Simulation summary

Calculations on the band of the antisymmetric N-H stretch of weakly hydrogen-bonded NH2 bonded to Si (2 modes per cell) at the reacting site after the step N-H* + HfCl4 → N-HfCl3* + HCl on α-cristobalite SiO2(101) with a surface NH2 density of 4.9 nm⁻² (1.6 nm² supercell) with GGA-PBEsol (remark: not checked against measurements; one of several forms of this termination; the product may have lower forms) yield an out-of-plane IR intensity per cell of 14 km/mol.